Computed values

BaPbTi₂O₆ [P3m1, No. 156] | r²SCANh | magnetization M: 0.00 μB/atom
Hf6O [R-3] | DFT-r2SCAN | magnetization M: 0.00 μB/atom
Cs2InSe2I [I-4m2] | r²SCAN+rVV10 | magnetization M: 0.00 μB/atom
SrLaYSe₄ [I2₁2₁2₁, No. 24] | DFT-HSE06 | magnetization M: 0.00 μB/atom
ordered Mg₀.₇₅Hg₀.₂₅S₂ [R3̄, No. 148] | r²SCAN+rVV10 | magnetization M: 0.00 μB/atom
Rb₄ZnP₂ [R3̄m, No. 166] | r²SCAN+rVV10 | magnetization M: 0.00 μB/atom
CuScTiBSe₂ [P3m1, No. 156] | DFT-r2SCAN | magnetization M: 0.00 μB/atom
MgTe2 [Pbca] | r²SCAN+rVV10 | magnetization M: 0.00 μB/atom
Rh₂Si₃Se₃ [R3̄, No. 148] | r²SCAN+rVV10 | magnetization M: 0.00 μB/atom
KNaSnSi₃As₆ [P1̄, No. 2] | DFT-r2SCAN | magnetization M: 0.00 μB/atom
RbSnBi [C2221] | r²SCANh | magnetization M: 0.00 μB/atom
Tl₂ScInS₄ [P3̄m1, No. 164] | r²SCAN+rVV10 | magnetization M: 0.00 μB/atom
CoSbS [Pca21] | DFT-r2SCAN | magnetization M: 0.00 μB/atom
La2P3N7 [P-421m] | DFT-r2SCAN | magnetization M: 0.00 μB/atom
monoclinic AlNbO₄ [C2/m, No. 12] | DFT-HSE06 | magnetization M: 0.00 μB/atom
Mg2BiI [I-42d] | DFT-r2SCAN | magnetization M: 0.00 μB/atom